Crystal & Space group & Theory & Remark & Bulk/shear modulus ratio & Longitudinal wave speed cL [km/s] & Transverse wave speed cT [km/s] & Mean sound velocity vm [km/s] & Debye temperature [K] & Theoretical minimum κL [W/(m·K)] & measured \\
\hline
BaCuSn & C2/m & r2SCAN & metallic, and in good metals electrons carry most of the heat & 2.43 & 3.11 & 1.60 & 1.80 & 172 & 0.36 & - \\
Sr4Au3Al & Pmm2 & r2SCAN & metallic, and in good metals electrons carry most of the heat & 2.55 & 2.91 & 1.48 & 1.66 & 158 & 0.33 & - \\
Cu₃S₃Y & R3̄, no. 148 & r2SCAN & - & 2.18 & 5.14 & 2.75 & 3.07 & 352 & 0.88 & - \\
AgAuS₂Te₂ & P2/c, no. 13 & r²SCAN+rVV10 & - & 2.36 & 3.11 & 1.62 & 1.81 & 186 & 0.42 & - \\
B₂Fe₇Y₃ & R3̄m, no. 166 & r2SCAN & metallic, and in good metals electrons carry most of the heat & 1.56 & 5.75 & 3.38 & 3.75 & 461 & 1.2 & - \\
AuTe₂Zr₆ & P6̄2m, no. 189 & r2SCAN & metallic, and in good metals electrons carry most of the heat & 2.28 & 4.81 & 2.53 & 2.83 & 300 & 0.69 & - \\
La₂PtSi₂ & C2/m, no. 12 & r2SCAN & metallic, and in good metals electrons carry most of the heat & 1.93 & 4.24 & 2.35 & 2.61 & 271 & 0.60 & - \\
BeO & F-43m & r2SCAN & - & 1.36 & 12.1 & 7.39 & 8.16 & 1280 & 4.2 & BeO (P63mc): Debye temperature = 1173 K (approximate); BeO (bromellite, P63mc): longitudinal speed of sound = 12.05 km/s (polycrystal, 298 K, ultrasonic interferometry); BeO (wurtzite, P63mc): transverse speed of sound = 7.279 km/s (298 K, Hill average from single-crystal constants, ultrasonic pulse) \\
Ge₄PtRh₃Y₂ & P4̄m2, no. 115 & r2SCAN & metallic, and in good metals electrons carry most of the heat & 3.10 & 4.90 & 2.33 & 2.62 & 299 & 0.78 & - \\
NNi₂Ta₄ & Fd3̄m, no. 227 & r2SCAN & metallic, and in good metals electrons carry most of the heat & 2.06 & 5.38 & 2.92 & 3.26 & 406 & 1.1 & - \\
CrFe₄Ir & F4̄3m, no. 216 & r2SCAN & metallic, and in good metals electrons carry most of the heat & 1.80 & 5.48 & 3.10 & 3.45 & 441 & 1.2 & - \\
LiCrMo2O8 & P-1 & r²SCAN+U & - & 1.92 & 5.09 & 2.82 & 3.14 & 398 & 1.1 & - \\
Ba₃Ga₄O₉ & P1̄, no. 2 & r2SCAN & - & 2.85 & 4.67 & 2.28 & 2.57 & 298 & 0.79 & - \\
ordered Ta₀.₈Nb₀.₂Ru & P4/mmm, no. 123 & r2SCAN & metallic, and in good metals electrons carry most of the heat & 3.05 & 5.11 & 2.44 & 2.74 & 325 & 0.88 & - \\
SrAlRuO6 & P312 & r2SCAN & - & 2.51 & 5.91 & 3.01 & 3.38 & 428 & 1.2 & - \\
AsSeY₂ & R3̄m, no. 166 & r2SCAN & metallic, and in good metals electrons carry most of the heat & 1.54 & 5.17 & 3.05 & 3.38 & 347 & 0.75 & - \\
As₂LaRu₂ & P4/nmm, no. 129 & r2SCAN & metallic, and in good metals electrons carry most of the heat & 2.80 & 5.06 & 2.49 & 2.80 & 315 & 0.80 & - \\
CuZn2WO6 & P1 & r2SCAN & - & 2.16 & 4.94 & 2.64 & 2.95 & 395 & 1.2 & - \\
CaLa₂O₆Pt & P2₁/c, no. 14 & r2SCAN & - & 2.61 & 5.59 & 2.81 & 3.16 & 392 & 1.1 & - \\
Mo₂O₄Zn & P1̄, no. 2 & r²SCAN+U & - & 2.92 & 6.13 & 2.97 & 3.34 & 425 & 1.2 & - \\
Fe₂Rh₅W & I4/mmm, no. 139 & r2SCAN & metallic, and in good metals electrons carry most of the heat & 1.97 & 5.88 & 3.24 & 3.61 & 450 & 1.2 & - \\
GeP₄Y₅ & I4/m, no. 87 & r2SCAN & metallic, and in good metals electrons carry most of the heat & 1.70 & 5.76 & 3.30 & 3.67 & 382 & 0.84 & - \\
G-phase Fe₁₆Si₇Ta₆ & Fm3̄m, no. 225 & r2SCAN & metallic, and in good metals electrons carry most of the heat & 1.98 & 5.70 & 3.13 & 3.49 & 447 & 1.2 & - \\
GaMg₅ & Amm2, no. 38 & r2SCAN & metallic, and in good metals electrons carry most of the heat & 2.64 & 5.10 & 2.56 & 2.87 & 309 & 0.74 & - \\
potassium electro-sodalite (Al₃K₄O₁₂Si₃) & - & r2SCAN & metallic, and in good metals electrons carry most of the heat & 1.56 & 6.88 & 4.04 & 4.48 & 508 & 1.2 & - \\
Ge₂NdRh & Cmcm, no. 63 & r2SCAN & metallic, and in good metals electrons carry most of the heat & 2.89 & 4.49 & 2.18 & 2.45 & 269 & 0.67 & - \\
BeH₄O₄P₂ & P4₁2₁2, no. 92 & r²SCAN+rVV10 & - & 2.43 & 4.34 & 2.24 & 2.51 & 338 & 1.0 & - \\
Bi2GeSe4 & R-3m & r²SCAN+rVV10 & - & 1.58 & 3.16 & 1.85 & 2.05 & 203 & 0.42 & - \\
C₄H₃N₃O₄Zn & Pca2₁, no. 29 & r²SCAN+rVV10 & - & 3.69 & 3.53 & 1.58 & 1.78 & 236 & 0.74 & - \\
ZrPd12In3 & P4/mmm & r2SCAN & metallic, and in good metals electrons carry most of the heat & 3.18 & 4.59 & 2.16 & 2.43 & 287 & 0.78 & - \\
MoPt₄Rh₄ & I4/mmm, no. 139 & r2SCAN & metallic, and in good metals electrons carry most of the heat & 2.08 & 5.34 & 2.89 & 3.22 & 393 & 1.0 & - \\
Ca₃Gd₄O₉ & R3, no. 146 & r2SCAN & - & 2.80 & 5.41 & 2.66 & 2.99 & 356 & 0.95 & - \\